Relaxed structures from a DFT study of the reaction O-H* + (O)2Ti(OiPr)2* → (O)3Ti(OiPr)* + iPrOH (later ligand exchange; following O-H* + Ti(OiPr)4 → O-Ti(OiPr)3* + iPrOH and then O-H* + O-Ti(OiPr)3* → (O)2Ti(OiPr)2* + iPrOH; the grafted Ti is bonded to two O and one OH of the surface) on hydroxylated α-Al2O3(0001), with 15.3 bridging OH per nm²

They can include metastable forms, forms that only their symmetry keeps from distorting, and reference structures, such as a clean host or a free molecule. Many lattices were held, and may come from another functional. Learned potentials proposed many of the starting structures, and made any amorphous part.

A free molecule (12 C, 28 H, 4 O and 1 Ti atoms), relaxed in r2SCAN+rVV10:
45
pbc="F F F"
Ti 0.031 0.6 -0.613
C -1.899 0.423 2.465
C -0.385 0.534 2.478
C 0.269 -0.51 3.367
O 0.122 0.397 1.168
H -2.331 1.17 1.794
H -2.199 -0.569 2.113
H -2.308 0.574 3.468
H -0.101 1.536 2.835
H -0.002 -1.514 3.028
H 1.357 -0.415 3.334
H -0.061 -0.393 4.403
C -2.369 -0.125 -3.169
C -2.789 0.501 -1.85
C -3.572 -0.469 -0.979
O -1.651 0.964 -1.149
H -1.805 0.593 -3.77
H -1.731 -0.994 -2.986
H -3.245 -0.445 -3.74
H -3.414 1.383 -2.052
H -3.86 0.005 -0.039
H -4.477 -0.804 -1.492
H -2.958 -1.346 -0.751
C -0.223 -3.021 -0.526
C 0.975 -2.275 -1.091
C 2.167 -2.314 -0.15
O 0.624 -0.932 -1.366
H 0.021 -4.071 -0.343
H -0.53 -2.566 0.422
H -1.065 -2.977 -1.221
H 1.259 -2.729 -2.052
H 1.901 -1.848 0.804
H 3.011 -1.77 -0.579
H 2.476 -3.346 0.039
C 3.383 1.476 -0.551
C 2.323 2.559 -0.671
C 2.14 3.322 0.631
O 1.088 2 -1.075
H 4.36 1.909 -0.317
H 3.463 0.913 -1.484
H 3.114 0.779 0.251
H 2.621 3.264 -1.462
H 3.068 3.819 0.926
H 1.359 4.078 0.522
H 1.846 2.631 1.427

A slab (49 Al, 9 C, 41 H, 87 O and 1 Ti atoms), relaxed in r2SCAN+rVV10 with the first 35 atoms held:
187
Lattice="12.5758 0 0 -6.2879 10.891 0 0 0 25" pbc="T T F"
Al 0.001 0 6
Al 8.085 1.556 6
Al 3.594 3.112 6
Al -0.897 4.668 6
Al 7.187 6.224 6
Al 2.696 7.78 6
Al -1.796 9.335 6
O 11.002 0.59 6.137
O 1.299 1.069 6.137
O 3.871 1.453 6.137
O 6.511 2.146 6.137
O 9.383 2.625 6.137
O -0.621 3.009 6.137
O 2.019 3.702 6.137
O 4.892 4.181 6.137
O 7.464 4.565 6.137
O -2.472 5.258 6.137
O 0.401 5.737 6.137
O 2.972 6.121 6.137
O 5.612 6.814 6.137
O -4.091 7.293 6.137
O -1.519 7.677 6.137
O 1.121 8.369 6.137
O 3.994 8.848 6.137
O 6.565 9.233 6.137
O -3.37 9.925 6.137
O -0.498 10.404 6.137
O 2.074 10.789 6.137
Al 5.391 1.038 7.002
Al 0.899 2.594 7.002
Al 8.984 4.149 7.002
Al 4.492 5.705 7.002
Al 0.001 7.261 7.002
Al -4.491 8.817 7.002
Al 3.594 10.373 7.002
Al 2.695 0.517 7.279
Al 10.779 2.073 7.28
Al 6.291 3.63 7.277
Al 1.797 5.19 7.275
Al -2.694 6.743 7.278
Al 5.39 8.298 7.278
Al 0.9 9.855 7.279
O 4.273 0.071 8.283
O 6.786 0.56 8.278
O 9.599 0.932 8.277
O -0.215 1.622 8.282
O 2.295 2.115 8.278
O 5.106 2.487 8.28
O 7.872 3.175 8.281
O 10.385 3.667 8.281
O 0.614 4.042 8.278
O 3.38 4.731 8.269
O 5.893 5.223 8.274
O 8.704 5.596 8.277
O -1.116 6.292 8.276
O 1.396 6.786 8.273
O 4.213 7.155 8.27
O 6.975 7.844 8.277
O -3.094 8.34 8.275
O -0.286 8.715 8.276
O 2.478 9.403 8.278
O 4.991 9.893 8.275
O -4.776 10.267 8.279
Al 3.594 3.115 9.134
Al -0.9 4.671 9.149
Al 7.194 6.22 9.149
Al 8.088 1.551 9.154
Al 2.701 7.783 9.156
Al -1.799 9.337 9.153
Al 6.285 10.885 9.151
Al 5.386 1.038 9.611
Al 0.895 2.586 9.601
Al 8.986 4.145 9.612
Al 4.505 5.711 9.593
Al -0.007 7.276 9.601
Al -4.495 8.812 9.609
Al 3.588 10.364 9.613
O 0.205 5.634 10.443
O 2.974 6.341 10.413
O 5.812 6.695 10.449
O 8.359 0.124 10.461
O 11.184 0.471 10.464
O 1.106 0.959 10.469
O 3.851 1.68 10.469
O 6.693 2.034 10.469
O 9.204 2.519 10.472
O -0.599 3.227 10.487
O 2.2 3.609 10.455
O 4.704 4.074 10.458
O 7.466 4.783 10.461
O -2.276 5.135 10.467
O 8.309 7.181 10.461
O -1.523 7.907 10.457
O 1.301 8.254 10.465
O 3.799 8.734 10.458
O 6.557 9.443 10.462
O -3.191 9.814 10.465
O -0.689 10.303 10.465
Al 1.802 5.246 11.291
Al 2.68 0.51 11.392
Al 10.79 2.066 11.4
Al 6.295 3.625 11.39
Al -2.68 6.737 11.384
Al 5.376 8.27 11.402
Al 0.903 9.852 11.388
Al 8.068 1.575 11.725
Al 3.581 3.124 11.684
Al -0.891 4.683 11.725
Al 7.177 6.239 11.712
Al -1.821 9.367 11.722
Al 6.244 10.853 11.715
Al 2.654 7.773 11.753
O 4.223 7.316 12.503
O 4.039 0.006 12.619
O 6.939 0.445 12.607
O 9.61 1.111 12.573
O -0.432 1.472 12.641
O 2.351 2.082 12.578
O 5.093 2.653 12.565
O 7.656 3.098 12.626
O -1.984 3.546 12.624
O 0.701 4.345 12.641
O 3.215 4.664 12.605
O 6.026 5.113 12.582
H 3.998 5.255 12.585
O 8.718 5.756 12.561
O -1.299 6.211 12.601
O 1.617 6.59 12.625
H -0.545 6.828 12.633
O 6.774 7.752 12.622
O -2.94 8.221 12.604
H 7.529 8.365 12.642
O -0.281 8.887 12.563
O 2.262 9.316 12.62
O 5.114 9.75 12.594
O -4.772 10.443 12.561
H 4.785 0.631 12.664
H 0.427 1.914 12.664
H 8.397 3.728 12.655
H 3.039 9.901 12.651
H 1.056 3.449 12.761
H 7.324 0.158 13.44
H -2.556 7.946 13.442
H 9.767 1.368 13.483
H 2.572 2.015 13.517
H 5.229 2.904 13.48
H -1.613 3.303 13.478
H 6.35 4.867 13.453
H 8.88 6.008 13.471
H 4.244 7.169 13.46
H -0.109 9.139 13.472
H 5.415 9.437 13.451
H -4.573 10.627 13.48
Ti 1.898 5.498 14.175
H -0.839 7.493 14.803
H 1.42 8.62 14.84
H -0.322 2.262 14.928
O 1.961 3.758 14.941
O 3.401 6.328 14.874
H 5.995 6.704 15.008
O 0.608 6.151 15.258
H -0.668 3.969 15.352
C -0.117 7.3 15.614
H 1.839 1.21 15.707
C -0.228 3.031 15.704
H 5.644 5.09 15.679
C 0.818 8.496 15.746
C 5.571 6.169 15.864
H 0.245 9.412 15.935
C 1.242 3.255 16.048
C 4.111 6.547 16.074
H 4.056 7.628 16.293
C 1.904 1.963 16.503
H -0.783 2.7 16.588
H 1.502 8.348 16.588
H 2.96 2.129 16.731
H -1.546 6.163 16.768
H 6.164 6.402 16.753
H 1.286 3.985 16.873
C -0.888 7.026 16.895
H 3.564 4.708 17.05
C 3.495 5.784 17.235
H -1.494 7.892 17.175
H 2.44 6.044 17.346
H 1.414 1.557 17.393
H -0.193 6.811 17.712
H 4.015 6.016 18.168

A slab (49 Al, 9 C, 41 H, 87 O and 1 Ti atoms), relaxed in r2SCAN+rVV10 with the first 35 atoms held:
187
Lattice="12.5758 0 0 -6.2879 10.891 0 0 0 25" pbc="T T F"
Al 0.001 0 6
Al 8.085 1.556 6
Al 3.594 3.112 6
Al -0.897 4.668 6
Al 7.187 6.224 6
Al 2.696 7.78 6
Al -1.796 9.335 6
O 11.002 0.59 6.137
O 1.299 1.069 6.137
O 3.871 1.453 6.137
O 6.511 2.146 6.137
O 9.383 2.625 6.137
O -0.621 3.009 6.137
O 2.019 3.702 6.137
O 4.892 4.181 6.137
O 7.464 4.565 6.137
O -2.472 5.258 6.137
O 0.401 5.737 6.137
O 2.972 6.121 6.137
O 5.612 6.814 6.137
O -4.091 7.293 6.137
O -1.519 7.677 6.137
O 1.121 8.369 6.137
O 3.994 8.848 6.137
O 6.565 9.233 6.137
O -3.37 9.925 6.137
O -0.498 10.404 6.137
O 2.074 10.789 6.137
Al 5.391 1.038 7.002
Al 0.899 2.594 7.002
Al 8.984 4.149 7.002
Al 4.492 5.705 7.002
Al 0.001 7.261 7.002
Al -4.491 8.817 7.002
Al 3.594 10.373 7.002
Al 2.695 0.517 7.278
Al 10.779 2.073 7.28
Al 6.291 3.63 7.276
Al 1.797 5.19 7.275
Al -2.694 6.744 7.279
Al 5.39 8.298 7.279
Al 0.9 9.854 7.279
O 4.273 0.071 8.282
O 6.786 0.561 8.278
O 9.6 0.932 8.277
O -0.215 1.622 8.283
O 2.294 2.114 8.279
O 5.106 2.487 8.278
O 7.871 3.175 8.28
O 10.385 3.666 8.281
O 0.613 4.042 8.279
O 3.379 4.731 8.269
O 5.893 5.223 8.274
O 8.705 5.596 8.278
O -1.116 6.292 8.276
O 1.396 6.786 8.273
O 4.213 7.155 8.27
O 6.975 7.844 8.278
O -3.094 8.34 8.275
O -0.286 8.715 8.276
O 2.478 9.403 8.278
O 4.991 9.893 8.275
O -4.776 10.268 8.28
Al 3.595 3.115 9.132
Al -0.9 4.67 9.149
Al 8.089 1.552 9.153
Al 7.195 6.22 9.15
Al 2.7 7.784 9.159
Al -1.799 9.336 9.153
Al 6.284 10.885 9.152
Al 5.387 1.039 9.609
Al 0.894 2.586 9.599
Al 8.986 4.145 9.612
Al 4.505 5.713 9.593
Al -0.006 7.275 9.602
Al -4.496 8.811 9.61
Al 3.587 10.363 9.614
O 0.207 5.629 10.444
O 2.974 6.344 10.412
O 8.358 0.125 10.46
O 11.184 0.471 10.466
O 1.103 0.961 10.47
O 3.853 1.683 10.466
O 6.691 2.036 10.469
O 9.203 2.519 10.471
O -0.599 3.224 10.491
O 2.198 3.607 10.457
O 4.705 4.076 10.455
O 7.468 4.784 10.46
O -2.275 5.132 10.467
O 5.813 6.695 10.451
O 8.31 7.181 10.461
O -1.524 7.907 10.456
O 1.301 8.255 10.463
O 3.798 8.734 10.46
O 6.557 9.444 10.464
O -3.192 9.815 10.465
O -0.692 10.304 10.464
Al 1.805 5.25 11.292
Al 2.679 0.512 11.381
Al 10.786 2.064 11.399
Al 6.296 3.628 11.39
Al -2.677 6.736 11.384
Al 5.373 8.268 11.405
Al 0.902 9.852 11.387
Al 8.064 1.575 11.725
Al 3.585 3.133 11.68
Al -0.889 4.679 11.725
Al 7.178 6.241 11.715
Al -1.822 9.369 11.723
Al 6.241 10.851 11.719
Al 2.65 7.773 11.759
O 4.221 7.314 12.507
O 4.038 0.013 12.617
O 6.933 0.447 12.603
O 9.606 1.109 12.57
O 2.356 2.085 12.576
O 5.09 2.661 12.573
O 7.656 3.098 12.625
O -1.986 3.546 12.626
O 3.208 4.674 12.59
O 6.03 5.114 12.583
H 3.98 5.278 12.582
O 8.721 5.758 12.561
O -1.294 6.208 12.596
O 1.603 6.59 12.619
H -0.537 6.822 12.628
O 6.773 7.753 12.623
O -2.938 8.222 12.605
H 7.527 8.367 12.644
O -0.28 8.891 12.558
O 2.258 9.317 12.621
O 5.111 9.748 12.597
O -4.771 10.452 12.561
H 4.791 0.63 12.658
O -0.441 1.47 12.651
H 0.417 1.912 12.673
H 1.083 3.431 12.72
H 8.398 3.728 12.653
O 0.702 4.324 12.657
H 3.037 9.901 12.653
H 7.307 0.162 13.442
H 6.358 4.856 13.448
H -2.558 7.951 13.446
H 9.762 1.356 13.483
H 2.648 1.928 13.481
H 5.221 2.937 13.482
H -1.61 3.293 13.475
H 8.885 6.007 13.471
H 4.26 7.18 13.467
H -0.096 9.121 13.47
H 5.402 9.435 13.457
H -4.579 10.623 13.484
Ti 1.864 5.491 14.173
H -0.828 7.552 14.706
H 0.598 2.353 14.838
O 3.383 6.328 14.855
H 1.434 8.646 14.9
O 2.014 3.829 15.022
O 0.568 6.182 15.236
H 2.848 1.321 15.333
H 5.757 5.198 15.513
C 1.256 2.802 15.606
C -0.162 7.335 15.558
H 5.497 7.665 15.702
C 0.78 8.513 15.768
H 4.37 4.123 15.853
H 0.212 9.435 15.945
C 2.195 1.715 16.123
C 3.967 6.218 16.139
C 4.905 5.019 16.179
H -0.302 4.105 16.34
C 4.699 7.517 16.44
H 4.014 8.366 16.387
H 1.631 0.876 16.543
H -1.701 6.225 16.593
H 1.413 8.333 16.644
C 0.374 3.339 16.724
C -1.024 7.063 16.78
H 2.841 2.125 16.905
H 3.165 6.069 16.881
H -1.622 7.943 17.035
H -0.212 2.535 17.18
H 5.293 4.853 17.188
H 5.152 7.491 17.436
H 0.997 3.801 17.497
H -0.393 6.81 17.638

A slab (49 Al, 9 C, 41 H, 87 O and 1 Ti atoms), relaxed in r2SCAN+rVV10 with the first 35 atoms held:
187
Lattice="12.5758 0 0 -6.2879 10.891 0 0 0 25" pbc="T T F"
Al 0.001 0 6
Al 8.085 1.556 6
Al 3.594 3.112 6
Al -0.897 4.668 6
Al 7.187 6.224 6
Al 2.696 7.78 6
Al -1.796 9.335 6
O 11.002 0.59 6.137
O 1.299 1.069 6.137
O 3.871 1.453 6.137
O 6.511 2.146 6.137
O 9.383 2.625 6.137
O -0.621 3.009 6.137
O 2.019 3.702 6.137
O 4.892 4.181 6.137
O 7.464 4.565 6.137
O -2.472 5.258 6.137
O 0.401 5.737 6.137
O 2.972 6.121 6.137
O 5.612 6.814 6.137
O -4.091 7.293 6.137
O -1.519 7.677 6.137
O 1.121 8.369 6.137
O 3.994 8.848 6.137
O 6.565 9.233 6.137
O -3.37 9.925 6.137
O -0.498 10.404 6.137
O 2.074 10.788 6.137
Al 5.39 1.038 7.002
Al 0.899 2.594 7.002
Al 8.984 4.149 7.002
Al 4.492 5.705 7.002
Al 0.001 7.261 7.002
Al -4.49 8.817 7.002
Al 3.594 10.373 7.002
Al 2.696 0.519 7.278
Al 10.781 2.076 7.281
Al 6.289 3.63 7.277
Al 1.796 5.186 7.278
Al -2.692 6.742 7.28
Al 5.39 8.299 7.278
Al 0.898 9.854 7.278
O 4.276 0.063 8.275
O 6.789 0.556 8.273
O 9.6 0.932 8.279
O -0.217 1.624 8.28
O 2.294 2.116 8.272
O 5.108 2.486 8.27
O 7.869 3.18 8.283
O 10.381 3.672 8.279
O 0.614 4.043 8.275
O 3.377 4.737 8.274
O 5.891 5.231 8.276
O 8.698 5.597 8.281
O -1.116 6.29 8.278
O 1.398 6.781 8.274
O 4.211 7.158 8.28
O 6.967 7.846 8.284
O -3.095 8.338 8.277
O -0.283 8.71 8.274
O 2.485 9.402 8.281
O 4.992 9.895 8.281
O -4.773 10.267 8.276
Al 0.005 0.005 9.149
Al 8.086 1.552 9.149
Al 3.595 3.108 9.143
Al 7.187 6.222 9.147
Al 2.693 7.777 9.144
Al -0.895 4.668 9.155
Al -1.792 9.332 9.15
Al 5.382 1.034 9.603
Al 0.9 2.601 9.611
Al 8.981 4.15 9.61
Al 4.481 5.704 9.605
Al -0.002 7.258 9.609
Al -4.487 8.82 9.604
Al 3.593 10.374 9.611
O 3.859 1.676 10.437
O 4.714 4.075 10.434
O 1.307 8.271 10.445
O 8.364 0.121 10.463
O 11.186 0.477 10.472
O 1.111 0.968 10.463
O 6.702 2.024 10.45
O 9.197 2.521 10.466
O -0.62 3.233 10.466
O 2.209 3.602 10.457
O 7.447 4.789 10.476
O -2.291 5.144 10.469
O 0.212 5.625 10.455
O 2.975 6.358 10.456
O 5.779 6.692 10.489
O 8.295 7.181 10.456
O -1.521 7.902 10.459
O 3.815 8.741 10.483
O 6.568 9.464 10.454
O -3.187 9.814 10.466
O -0.686 10.299 10.459
Al 2.7 0.529 11.388
Al 10.783 2.079 11.39
Al 6.27 3.599 11.357
Al 1.81 5.19 11.404
Al -2.688 6.74 11.384
Al 5.406 8.307 11.358
Al 0.896 9.855 11.384
Al 12.556 0.029 11.718
Al 8.064 1.578 11.72
Al 3.575 3.148 11.704
Al -0.906 4.69 11.726
Al 7.168 6.24 11.712
Al 2.652 7.784 11.703
Al -1.822 9.362 11.719
O 5.123 2.647 12.505
O 1.506 6.674 12.543
O 6.945 0.444 12.604
H 4.808 0.627 12.642
O 9.604 1.102 12.569
O -0.425 1.542 12.629
O 2.453 2.012 12.596
O 7.662 3.121 12.607
O -2.042 3.559 12.607
H 8.436 3.714 12.608
O 0.632 4.22 12.583
O 3.239 4.696 12.577
O 8.698 5.772 12.57
O -1.322 6.214 12.621
H -0.554 6.816 12.636
O 6.77 7.778 12.575
O -2.946 8.223 12.604
H 7.529 8.391 12.595
O -0.281 8.892 12.563
O 2.279 9.313 12.617
O 5.157 9.759 12.62
H 3.014 9.952 12.631
O -4.771 10.441 12.569
O -2.221 10.884 12.619
H 0.328 2.161 12.66
O 6.037 5.121 12.694
O 4.181 7.327 12.687
H 7.321 0.172 13.445
H 2.838 1.788 13.449
H 5.153 2.924 13.442
H -1.65 3.281 13.44
H 6.581 4.704 13.381
H -2.546 7.936 13.43
H 4.257 7.936 13.433
H 5.624 9.483 13.416
H 9.772 1.358 13.476
H 0.827 4.498 13.482
H 8.866 6.041 13.474
H 1.783 6.466 13.461
H -0.135 9.147 13.475
H -4.598 10.727 13.467
Ti 4.215 5.478 13.967
O 4.609 3.837 14.782
H 6.902 7.709 14.807
H 1.466 8.407 14.778
O 2.653 6.033 14.858
O 5.308 6.481 15.087
H 7.701 5.379 15.249
H 5.976 1.644 15.387
H 0.359 7.204 15.481
H 7 3.068 15.618
C 6.443 7.11 15.609
C 1.257 7.805 15.667
H 3.561 1.695 16.01
C 6.155 2.512 16.032
C 2.443 6.897 15.964
C 4.905 3.377 16.082
C 7.462 6.072 16.063
H 3.345 7.513 16.093
H 8.389 6.556 16.388
H 5.349 8.803 16.403
H 2.801 3.209 16.543
H 1.062 8.473 16.511
C 3.706 2.602 16.61
H 5.088 4.25 16.731
C 6.046 8.035 16.752
H 7.071 5.481 16.897
H 6.424 2.154 17.031
H 1.369 5.417 17.106
C 2.238 6.072 17.221
H 6.925 8.536 17.171
H 3.116 5.453 17.417
H 5.556 7.466 17.548
H 3.855 2.302 17.651
H 2.072 6.722 18.086

A slab (49 Al, 9 C, 41 H, 87 O and 1 Ti atoms), relaxed in r2SCAN+rVV10 with the first 35 atoms held:
187
Lattice="12.5758 0 0 -6.2879 10.891 0 0 0 25" pbc="T T F"
Al 0.001 0 6
Al 8.085 1.556 6
Al 3.594 3.112 6
Al -0.897 4.668 6
Al 7.187 6.224 6
Al 2.696 7.78 6
Al -1.796 9.335 6
O 11.002 0.59 6.137
O 1.299 1.069 6.137
O 3.871 1.453 6.137
O 6.511 2.146 6.137
O 9.383 2.625 6.137
O -0.621 3.009 6.137
O 2.019 3.702 6.137
O 4.892 4.181 6.137
O 7.464 4.565 6.137
O -2.472 5.258 6.137
O 0.401 5.737 6.137
O 2.972 6.121 6.137
O 5.612 6.814 6.137
O -4.091 7.293 6.137
O -1.519 7.677 6.137
O 1.121 8.369 6.137
O 3.994 8.848 6.137
O 6.565 9.233 6.137
O -3.37 9.925 6.137
O -0.498 10.404 6.137
O 2.074 10.789 6.137
Al 5.391 1.038 7.002
Al 0.899 2.594 7.002
Al 8.984 4.149 7.002
Al 4.492 5.705 7.002
Al 0.001 7.261 7.002
Al -4.49 8.817 7.002
Al 3.594 10.373 7.002
Al 2.695 0.518 7.277
Al 10.779 2.076 7.28
Al 6.291 3.632 7.279
Al 1.795 5.188 7.277
Al -2.693 6.742 7.28
Al 5.391 8.298 7.279
Al 0.899 9.855 7.278
O 4.275 0.069 8.281
O 6.787 0.561 8.278
O 9.598 0.932 8.278
O -0.215 1.621 8.278
O 2.296 2.115 8.273
O 5.106 2.487 8.278
O 7.869 3.178 8.281
O 10.381 3.669 8.278
O 0.615 4.043 8.279
O 3.378 4.736 8.273
O 5.89 5.226 8.277
O 8.702 5.598 8.279
O -1.115 6.291 8.278
O 1.398 6.784 8.274
O 4.211 7.156 8.276
O 6.973 7.844 8.281
O -3.093 8.339 8.276
O -0.284 8.714 8.275
O 2.481 9.403 8.277
O 4.991 9.892 8.274
O -4.774 10.267 8.277
Al 3.591 3.116 9.126
Al 2.697 7.78 9.148
Al 6.286 10.888 9.145
Al 8.088 1.557 9.153
Al -0.903 4.668 9.162
Al 7.192 6.219 9.155
Al -1.795 9.334 9.15
Al 5.391 1.038 9.607
Al 0.892 2.597 9.606
Al 8.987 4.151 9.615
Al 4.497 5.711 9.604
Al -0.003 7.269 9.604
Al -4.492 8.808 9.607
Al 3.589 10.371 9.609
O 0.207 5.629 10.444
O 2.977 6.343 10.447
O 1.309 8.269 10.45
O 8.359 0.125 10.461
O 11.185 0.47 10.459
O 1.115 0.97 10.462
O 3.854 1.675 10.459
O 6.691 2.038 10.469
O 9.198 2.521 10.468
O -0.617 3.224 10.465
O 2.213 3.594 10.457
O 4.709 4.076 10.456
O 7.464 4.788 10.465
O -2.277 5.132 10.475
O 5.803 6.7 10.465
O 8.306 7.181 10.466
O -1.519 7.905 10.461
O 3.811 8.74 10.464
O 6.567 9.453 10.46
O -3.188 9.811 10.46
O -0.689 10.303 10.463
Al 1.776 5.214 11.344
Al 2.685 0.51 11.362
Al 10.779 2.07 11.393
Al 6.298 3.633 11.406
Al -2.675 6.726 11.388
Al 5.394 8.285 11.39
Al 0.898 9.855 11.387
Al 12.55 0 11.707
Al 8.06 1.579 11.721
Al 3.602 3.125 11.661
Al 7.176 6.238 11.725
Al 2.679 7.805 11.717
Al -1.825 9.361 11.719
Al -0.865 4.666 11.753
O 1.532 6.687 12.528
O 4.051 0.017 12.606
O 6.931 0.448 12.601
H 4.819 0.618 12.629
O 9.594 1.102 12.574
O -0.45 1.498 12.607
O 5.105 2.668 12.556
O 7.669 3.102 12.627
O -1.983 3.54 12.645
O 0.701 4.251 12.602
O 3.155 4.638 12.617
O 6.032 5.117 12.6
O 8.719 5.758 12.565
O -1.299 6.209 12.613
H -0.537 6.817 12.624
O 4.212 7.308 12.568
O 6.773 7.761 12.625
O -2.939 8.22 12.607
H 7.535 8.366 12.648
O -0.286 8.899 12.573
O 2.272 9.326 12.621
O 5.15 9.759 12.609
O -4.756 10.468 12.553
H 0.281 2.126 12.675
O 2.455 2.086 12.696
H 8.418 3.723 12.653
H 3.017 9.952 12.656
H 3.891 5.269 12.751
H 7.315 0.18 13.44
H 2.987 1.733 13.428
H 1.725 6.399 13.436
H -2.541 7.936 13.434
H 5.548 9.464 13.433
H 9.745 1.428 13.463
H 5.108 2.906 13.489
H -1.551 3.275 13.468
H 6.37 4.836 13.455
H 8.891 5.992 13.478
H 4.347 7.569 13.48
H -0.129 9.169 13.478
H -4.591 10.725 13.462
Ti 1.73 3.857 14.122
H 0.219 0.3 14.842
H 1.531 8.11 14.781
O 0.417 2.966 15.007
O 3.263 3.064 14.95
O 1.742 5.477 15.008
H -0.155 6.266 14.999
H 10.772 1.555 15.429
H 5.802 3.891 15.378
H 4.644 5.251 15.367
H 1.822 0.774 15.481
C 0.741 6.274 15.64
C 0.756 0.689 15.712
C 1.262 7.7 15.758
C 5 4.389 15.939
C 0.184 2.056 16.059
H 5.069 1.632 16.229
C 3.858 3.411 16.183
H 0.502 8.346 16.212
C 11.263 1.979 16.311
H 2.151 7.719 16.397
H 10.848 2.972 16.499
H -5.653 10.884 16.547
H 3.112 3.907 16.828
C 4.346 2.145 16.873
H 0.031 4.666 16.892
H 5.429 4.745 16.88
H 0.688 2.434 16.965
C 0.394 5.689 16.998
H 3.515 1.463 17.067
H 11.041 1.337 17.168
H -0.383 6.286 17.484
H 1.28 5.685 17.641
H 4.832 2.378 17.825

A slab (49 Al, 9 C, 41 H, 87 O and 1 Ti atoms), relaxed in r2SCAN+rVV10 with the first 35 atoms held:
187
Lattice="12.5758 0 0 -6.2879 10.891 0 0 0 25" pbc="T T F"
Al 0.001 0 6
Al 8.085 1.556 6
Al 3.594 3.112 6
Al -0.897 4.668 6
Al 7.187 6.224 6
Al 2.696 7.78 6
Al -1.796 9.335 6
O 11.002 0.59 6.137
O 1.299 1.069 6.137
O 3.871 1.453 6.137
O 6.511 2.146 6.137
O 9.383 2.625 6.137
O -0.621 3.009 6.137
O 2.019 3.702 6.137
O 4.892 4.181 6.137
O 7.464 4.565 6.137
O -2.472 5.258 6.137
O 0.401 5.737 6.137
O 2.972 6.121 6.137
O 5.612 6.814 6.137
O -4.091 7.293 6.137
O -1.519 7.677 6.137
O 1.121 8.369 6.137
O 3.994 8.848 6.137
O 6.565 9.233 6.137
O -3.37 9.925 6.137
O -0.498 10.404 6.137
O 2.074 10.789 6.137
Al 5.391 1.038 7.002
Al 0.899 2.594 7.002
Al 8.984 4.149 7.002
Al 4.492 5.705 7.002
Al 0.001 7.261 7.002
Al -4.491 8.817 7.002
Al 3.594 10.373 7.002
Al 2.695 0.517 7.279
Al 10.779 2.073 7.28
Al 6.291 3.63 7.277
Al 1.797 5.19 7.275
Al -2.694 6.744 7.278
Al 5.391 8.298 7.278
Al 0.899 9.855 7.279
O 4.273 0.071 8.283
O 6.785 0.56 8.278
O 9.599 0.932 8.278
O -0.215 1.622 8.283
O 2.295 2.115 8.279
O 5.106 2.487 8.28
O 7.871 3.175 8.281
O 10.385 3.666 8.28
O 0.614 4.042 8.278
O 3.38 4.732 8.27
O 5.893 5.223 8.274
O 8.704 5.595 8.277
O -1.116 6.292 8.276
O 1.397 6.786 8.272
O 4.213 7.155 8.27
O 6.974 7.844 8.277
O -3.094 8.341 8.275
O -0.286 8.716 8.276
O 2.478 9.403 8.277
O 4.991 9.893 8.274
O -4.776 10.268 8.279
Al 3.594 3.115 9.135
Al -0.9 4.67 9.149
Al 7.195 6.22 9.149
Al 8.088 1.551 9.154
Al 2.701 7.784 9.155
Al -1.799 9.337 9.153
Al 6.285 10.885 9.151
Al 5.385 1.038 9.612
Al 0.896 2.586 9.601
Al 8.986 4.144 9.611
Al 4.505 5.711 9.592
Al -0.007 7.277 9.6
Al -4.495 8.813 9.609
Al 3.587 10.364 9.613
O 0.207 5.633 10.443
O 2.975 6.345 10.413
O 8.358 0.123 10.462
O 11.184 0.471 10.465
O 1.105 0.96 10.471
O 3.851 1.683 10.47
O 6.692 2.034 10.469
O 9.204 2.518 10.472
O -0.599 3.226 10.488
O 2.2 3.61 10.454
O 4.706 4.077 10.458
O 7.467 4.782 10.461
O -2.276 5.132 10.466
O 5.811 6.692 10.453
O 8.309 7.179 10.458
O -1.524 7.907 10.455
O 1.301 8.255 10.463
O 3.799 8.735 10.458
O 6.557 9.444 10.461
O -3.192 9.816 10.466
O -0.691 10.303 10.466
Al 1.803 5.248 11.29
Al 2.68 0.514 11.393
Al 10.788 2.064 11.399
Al 6.295 3.626 11.39
Al -2.679 6.737 11.38
Al 5.376 8.269 11.402
Al 0.901 9.851 11.39
Al 8.066 1.572 11.726
Al 3.582 3.134 11.686
Al -0.89 4.68 11.725
Al 7.179 6.237 11.713
Al -1.823 9.369 11.724
Al 6.243 10.852 11.717
Al 2.654 7.777 11.75
O 4.222 7.308 12.506
O 4.038 0.009 12.62
O 6.935 0.445 12.606
O 9.609 1.108 12.572
O -0.438 1.471 12.643
O 2.351 2.091 12.58
O 5.092 2.659 12.568
O 7.659 3.096 12.626
O -1.982 3.544 12.628
O 0.703 4.337 12.645
O 3.211 4.678 12.595
O 6.04 5.109 12.598
H 3.976 5.292 12.578
O 8.722 5.756 12.56
O -1.297 6.211 12.591
O 1.609 6.598 12.622
H -0.545 6.831 12.62
O 6.778 7.755 12.612
O -2.942 8.222 12.601
H 7.533 8.368 12.635
O -0.282 8.885 12.561
O 2.258 9.314 12.624
O 5.114 9.746 12.597
O -4.772 10.449 12.563
H 4.784 0.632 12.666
H 0.419 1.917 12.671
H 1.074 3.443 12.74
H 8.404 3.723 12.652
H 3.033 9.903 12.658
H 7.311 0.158 13.444
H 6.409 4.824 13.439
H -2.566 7.952 13.444
H 9.769 1.358 13.483
H 2.578 2.036 13.519
H 5.22 2.912 13.483
H -1.597 3.285 13.471
H 8.888 6.009 13.47
H 4.228 7.235 13.472
H -0.1 9.111 13.474
H 5.416 9.434 13.454
H -4.574 10.628 13.482
Ti 1.865 5.51 14.17
H -0.936 7.383 14.718
H 5.956 6.735 14.759
O 2.095 3.788 14.937
O 3.34 6.379 14.9
H 0.062 2.004 15.023
H 1.275 8.576 14.973
O 0.518 6.073 15.238
H -0.531 3.643 15.403
C -0.273 7.184 15.576
H 4.497 4.912 15.738
C 0.053 2.797 15.779
C 5.53 6.806 15.764
C 0.604 8.403 15.823
H 2.414 1.332 15.896
C 4.26 5.979 15.899
H 5.304 7.86 15.961
H -0.012 9.294 15.992
C 1.468 3.265 16.092
H 6.282 6.48 16.49
C 2.334 2.139 16.635
H -1.748 5.954 16.559
H -0.437 2.413 16.679
H 1.228 8.247 16.708
H 3.342 2.504 16.849
C -1.137 6.834 16.777
H 1.393 4.053 16.859
H -1.799 7.666 17.036
H 2.703 5.586 17.348
C 3.641 6.14 17.278
H 3.43 7.196 17.468
H 1.911 1.72 17.553
H -0.505 6.609 17.642
H 4.321 5.777 18.055
